Task: estimate the vdW-DF2 result for PuPt2Si2 (P4/nmm, #129) (remark: not the ground state).
Answer: net spin moment 1.0 μB per atom